ZrTi3Si4 [Cm] by hybrid DFT (HSE06) → volume 15.4 Å^3/atom